Calculated properties

| Formula | Space group | observed | Functional | Remark | Energy of formation [eV per atom] |
|---|---|---|---|---|---|
| Fe3CoNi8 | Pmmm | - | PBEsol | - | -0.07 |
| KLaHf2O6 | Pmm2 | - | PBEsol | - | -3.40 |
| CuSe | Cmcm | formation enthalpy -0.1907 eV/atom (β, 298 K) | r2SCAN | - | -0.19 |
| AuAlC2O6 | R-3 | - | MACE-MPA-0 (machine-learned potential) | doubtful: it relaxed to a cell whose proportions differ from the given one's by over 8% | -1.56 |
| Eu5Re3Zn2 | I2_13 | - | PBE+U | - | 0.70 |
| Hf2GeSiO8 | Cmm2 | - | optB86b-vdW | - | -2.95 |
| Ti9Co4NiGe8 | Immm | - | PBE | - | -0.56 |
| AgFeMnO4 | Imma | - | PBE | not the ground state | -1.11 |
| TaNbO5 | P2_1/m | - | MACE-MPA-0 (machine-learned potential) | - | -2.88 |
| K2CdZnBi2 | P-6m2 | - | WC | - | -0.23 |
| W6CdPbSe6 | P-6 | - | PET-OMat-S (machine-learned potential) | - | -0.17 |
| YMnSb | Pnma | - | PBE | - | -0.54 |
| HfZrVN3 | I4mm | - | r2SCAN | doubtful: it includes the strain energy of another functional's geometry | -1.76 |
| Hg4Zn4S5Se3 | Cm | - | PBE | doubtful: it includes the strain energy of another functional's geometry | -0.45 |
| InGaAl2Sb4 | R3m | - | PBE+D3 | - | -0.13 |
| InPS4 | I-4 | - | PBEsol | - | -0.50 |